Simulation summary

PBEsol predicts that the (010) surface plane of orthorhombic Zr<sub>6</sub>FeCo<sub>5</sub> [Cmmm, no. 65] (6.7 Å film) has a DOS within ~0.2 eV of E<sub>F</sub> of 0.738 states/eV per atom, a spin polarization near the Fermi level of 3.93 % and a maximum local spin moment of 0.454 μB. PBEsol predicts that In substituting for Cd in Ra2CdBi2 [C2/c] (1 in 6) has a substitution energy E<sub>sub</sub> of 0.34 eV. HSE06 predicts that a Mn dopant on a Ni site in rhombohedral Mg<sub>2</sub>Ni<sub>3</sub>As [R-3m, no. 166] (1 in 12) has a DOS within ~0.4 eV of E<sub>F</sub> of 0.318 states/eV per atom, a spin polarization near the Fermi level of 1.12 %, a total spin magnetic moment of the cell of 2.287 μB and a maximum local spin moment of 3.846 μB. rev-vdW-DF2 gives a neutral Li interstitial defect in monoclinic Mo<sub>4</sub>S<sub>5</sub>SeTe<sub>2</sub> [Pm, no. 6] (24-atom cell) a calculated largest E<sub>g</sub> near the Fermi energy of 0.552 eV and a calculated ε(lowest unoccupied) − ε(highest occupied) of 0.000 eV. HSE06 gives a neutral Zn vacancy (5-fold site) in tetragonal Sr<sub>2</sub>Zn<sub>3</sub>Ga<sub>4</sub>Si [P-4m2, no. 115] (30-atom cell) a DOS within ~0.4 eV of E<sub>F</sub> of 0.303 states/eV per atom. PBEsol+SOC gives the (110) surface of TiFe2Rh [F-43m] (4.2 Å film) (remark: doubtful) a DOS within ~0.2 eV of E<sub>F</sub> of 0.967 states/eV per atom, a maximum local spin moment of 2.713 μB and a maximum magnitude of the site-projected orbital moment of 0.055 μB. HSE06 predicts that the (110) surface plane of tetragonal InSn<sub>3</sub>Se<sub>4</sub> [P4/mmm, no. 123] (11.8 Å film) (remark: doubtful: the cells may differ in a second way, such as a distortion that only some of them made, so their differences needn't come from the stated change) has a DOS within ~0.2 eV of E<sub>F</sub> of 0.128 states/eV per atom. r2SCAN predicts that a Ga dopant on a Co site in orthorhombic WMoRu<sub>5</sub>Co [Amm2, no. 38] (1 in 4) has a substitution energy E<sub>sub</sub> of -0.69 eV. LDA predicts that the (100) surface plane of tetragonal TlHF<sub>2</sub> [I4/mcm, no. 140] (5.9 Å film) has an ionization potential (IP) of 7.54 eV. MACE-MPA-0 (machine-learned potential) gives a Be dopant on a Mg site in chalcopyrite magnesium germanium phosphide (1 in 10) a substitution energy E<sub>sub</sub> of 0.76 eV. r2SCAN+SOC predicts that Te substituting for P (site 1 of 2) in In2NP [P3m1] (1 in 8) (remark: doubtful: it includes the strain energy of another functional's geometry) has a substitution energy E<sub>sub</sub> of 0.54 eV. LDA gives neutral interstitial Sn in trigonal TaSn<sub>2</sub>S<sub>4</sub>Se<sub>2</sub> [P-3m1, no. 164] (36-atom cell) a DOS within ~0.4 eV of E<sub>F</sub> of 0.274 states/eV per atom. PBEsol gives a Ti dopant on a Nb site (next to 2 Al, 6 Mo and 6 Nb) in monoclinic Nb<sub>6</sub>Mo<sub>5</sub>Al [C2/m, no. 12] (1 in 12) a substitution energy E<sub>sub</sub> of -0.19 eV. r2SCAN predicts that Ni substituting for Cd in CdSiP2 [I-42d] (1 in 10) has a calculated largest E<sub>g</sub> near the Fermi energy of 0.960 eV and a calculated ε(lowest unoccupied) − ε(highest occupied) of 0.235 eV. Experimentally, undoped CdSiP2 (I-42d) has a band gap of 2.2 eV. AM05 predicts that neutral antisite In on the Lu sublattice in monoclinic Ba<sub>2</sub>LuInSe<sub>5</sub> [P2<sub>1</sub>, no. 4] (36-atom cell, from the pure elements) (remark: doubtful: it includes the strain energy of another functional's geometry) has a formation energy E<sub>f</sub> of 3.52 eV. PET-MAD-S 1.6 (machine-learned potential) gives Ti3NbMo5 [Imm2] a cell volume per atom of 16.2 Å3/atom. WC gives La2PdGa10 [I4/mmm] a DOS within ~0.4 eV of E<sub>F</sub> of 0.298 states/eV per atom. PET-OMAD-S+D3(BJ) (machine-learned potential) predicts that hexagonal strontium telluride [P6<sub>3</sub>/mmc, no. 194] has a formation energy of -1.71 eV/atom. HSE06 predicts that the (010) surface plane of orthorhombic MgPb<sub>2</sub>S<sub>3</sub> [Immm, no. 71] (11.5 Å film) has an average nearest-neighbor distance of 2.625 Å, a z<sub>max</sub> − z<sub>min</sub> of the slab's atomic positions of 9.041 Å and a min. internuclear distance of 2.545 Å. mBEEF predicts that the (001) surface of CaNiSi2 [Cmcm] (3.9 Å film) (remark: doubtful: it includes the strain energy of another functional's geometry) has a specific surface energy of 1.25 J/m2. PBEsol gives the (100) surface plane of tetragonal CaPtAl [P4/nmm, no. 129] (4.2 Å film) (remark: doubtful) a DOS within ~0.2 eV of E<sub>F</sub> of 0.594 states/eV per atom. PBEsol predicts that a Zn dopant on a Pt site in tetragonal SrPtGa<sub>3</sub> [I4mm, no. 107] (1 in 5) has a DOS within ~0.4 eV of E<sub>F</sub> of 0.407 states/eV per atom. r2SCAN+rVV10 gives triclinic In<sub>2</sub>SiO<sub>5</sub> [P-1, no. 2] a formation energy of -2.33 eV/atom. PBEsol+D3(BJ) predicts that Sb substituting for Zn (next to 2 Br and 2 Cl) in Zn2Cl3Br [Pmm2] (1 in 8) has a total spin magnetic moment of the cell of 1 μB and a maximum local spin moment of 0.352 μB.